{"formula": "BaNbP2O8", "sg": "C2/m", "case": "+1.5% uniaxial strain along [100]", "xc": "r²SCAN", "remark": "doubtful: a missing or small moment may come from starting with too little spin, or none", "density of states within about 0.4 eV of the Fermi level [states/eV per atom]": 0.438}
{"formula": "ordered Ba0.5Ca0.5InN", "sg": "Imma, no. 74", "xc": "GGA-PBEsol", "density of states within about 0.4 eV of the Fermi level [states/eV per atom]": 0.195}
{"formula": "Ba2Ge4Pt2SbSn", "sg": "Amm2, no. 38", "xc": "WC", "remark": "doubtful: the average over energy may be far from the value at the Fermi level itself, and can even change the other way", "density of states within about 0.4 eV of the Fermi level [states/eV per atom]": 0.336}
{"formula": "Pt2AlGaGe2", "sg": "P-4m2", "xc": "r²SCAN", "remark": "doubtful", "density of states within about 0.4 eV of the Fermi level [states/eV per atom]": 0.338}
{"formula": "ordered Ta0.75Nb0.25Te2", "sg": "R-3m, no. 166", "xc": "BEEF-vdW", "density of states within about 0.4 eV of the Fermi level [states/eV per atom]": 0.612}
{"formula": "Ta2NbC3 (tantalum niobium carbide)", "sg": "Amm2, no. 38", "xc": "GGA-PBEsol", "density of states within about 0.4 eV of the Fermi level [states/eV per atom]": 0.740, "highest zone-centre vibration of the computed cell [cm⁻¹]": 560.2}
{"formula": "ordered SnMoS0.5Se3.5", "sg": "P3m1, no. 156", "case": "in the unit cell of Ti2Mo2SSe7", "xc": "rMS-RPBEl", "density of states within about 0.4 eV of the Fermi level [states/eV per atom]": 0.324}
{"formula": "BaSr2Au3O6 (barium strontium gold oxide)", "sg": "C2/m, no. 12", "xc": "GGA-PBEsol", "density of states within about 0.4 eV of the Fermi level [states/eV per atom]": 1.084, "shear modulus (Hill average) [GPa]": 13.21, "Young's modulus (Hill average) [GPa]": 36.83, "highest zone-centre vibration of the computed cell [cm⁻¹]": 674.9, "energy of mixing from BaAuO2 and SrAuO2 in the R-3m structure [meV/atom]": 1.800, "Poisson's ratio (Hill average)": 0.394}
{"formula": "TaMoN2", "sg": "P321", "xc": "HSEsol+SOC", "density of states within about 0.4 eV of the Fermi level [states/eV per atom]": 0.351}
{"formula": "TaV3S4Se4", "sg": "P3m1", "xc": "HSE06+D3(BJ)", "density of states within about 0.4 eV of the Fermi level [states/eV per atom]": 0.159, "spin polarisation near the Fermi level [%]": 31.40, "largest spin moment on one atom [μB]": 1.158}
{"formula": "ordered Co2Si0.5Ge0.5", "sg": "P4/mmm, no. 123", "xc": "HSE", "remark": "doubtful: the cells may be in different spin or electronic states, so their differences needn't come from the stated change", "density of states within about 0.4 eV of the Fermi level [states/eV per atom]": 0.525, "spin polarisation near the Fermi level [%]": -31.14, "largest spin moment on one atom [μB]": 1.565, "energy of mixing from Co2Si and Co2Ge in the Fm-3m structure [meV/atom]": -191.7}
{"formula": "ordered Si0.5Ge0.5", "sg": "I213, no. 199", "xc": "r²SCAN", "density of states within about 0.4 eV of the Fermi level [states/eV per atom]": 0.107}
{"formula": "intermetallic FeMn2Pt2Ni4", "sg": "Immm, no. 71", "xc": "r²SCAN", "remark": "not the ground state", "density of states within about 0.4 eV of the Fermi level [states/eV per atom]": 0.766, "spin polarisation near the Fermi level [%]": -41.06, "largest spin moment on one atom [μB]": 3.796}
{"formula": "intermetallic Ti2NbAl9", "sg": "P-3m1, no. 164", "xc": "DFT-LDA", "density of states within about 0.4 eV of the Fermi level [states/eV per atom]": 0.553, "energy of mixing from TiAl3 and NbAl3 in the Pm-3m structure [meV/atom]": 0.076}
{"formula": "YScTe", "sg": "P4/nmm", "xc": "GGA-PBEsol", "density of states within about 0.4 eV of the Fermi level [states/eV per atom]": 0.843}
{"formula": "intermetallic PtAg5", "sg": "P2/m, no. 10", "xc": "rVV10", "density of states within about 0.4 eV of the Fermi level [states/eV per atom]": 0.280}
{"formula": "PdGaTe4 (palladium gallium telluride)", "sg": "P-1, no. 2", "xc": "GGA-PBEsol", "density of states within about 0.4 eV of the Fermi level [states/eV per atom]": 0.479, "highest zone-centre vibration of the computed cell [cm⁻¹]": 179.7}
{"formula": "ordered TiS0.5Se1.25Te0.25", "sg": "P3m1, no. 156", "xc": "DFT-LDA", "density of states within about 0.4 eV of the Fermi level [states/eV per atom]": 0.436}
{"formula": "AsB5N2Sb2", "sg": "Cm, no. 8", "xc": "HSE", "density of states within about 0.4 eV of the Fermi level [states/eV per atom]": 0.035}
{"formula": "BaTiP2 (barium titanium phosphide)", "sg": "C2/m, no. 12", "xc": "HSE", "density of states within about 0.4 eV of the Fermi level [states/eV per atom]": 0.167}
{"formula": "intermetallic TaNb2Au6In3", "sg": "Cmmm, no. 65", "xc": "HSE", "density of states within about 0.4 eV of the Fermi level [states/eV per atom]": 0.346}
{"formula": "Y5Si2O12", "sg": "C2/m", "xc": "HSEsol", "density of states within about 0.4 eV of the Fermi level [states/eV per atom]": 0.362}
{"formula": "ordered LaTa0.5Nb1.5Ru3", "sg": "I4mm, no. 107", "xc": "GGA-PBEsol", "density of states within about 0.4 eV of the Fermi level [states/eV per atom]": 0.668, "shear modulus (Hill average) [GPa]": 58.07, "Young's modulus (Hill average) [GPa]": 154.0, "highest zone-centre vibration of the computed cell [cm⁻¹]": 249.4, "Poisson's ratio (Hill average)": 0.326, "longitudinal speed of sound in a polycrystal [km/s]": 4.600}
{"formula": "ordered Cu2Al0.5Ga0.5S3", "sg": "Cm, no. 8", "case": "-1.2% equibiaxial strain in (001)", "xc": "HISS", "density of states within about 0.4 eV of the Fermi level [states/eV per atom]": 0.360, "energy relative to the unstrained cell [meV/atom]": 2.189, "mean in-plane stress, positive in tension [GPa]": -1.686}